PET-OMat-S (machine-learned potential) predicts that zeta-Nb4C3 (11-20) (7.8-Å-thick slab) has a surface energy γ of 2.83 J m-2. DFT-PBE gives the (110) surface of Mo-Pt-Pd compound Mo2Pt3Pd (Pmm2, #25) (6.7-Å-thick slab) (remark: doubtful: it includes the strain energy of another functional's geometry) a surface energy γ of 2.04 J m-2.